DFT results

When a Ge_{Ga} center in Ti₂Ru₃Ga in P-3m1, No. 164 (sublattice concentration 1/6) is calculated with r²SCAN, the energy of substitution is -0.3 eV.

We ran r²SCAN on Eu substituting for Ca in Ca2RuZn3 in R-3m (1 in 8) and found that its energy of substitution is 0.1 eV.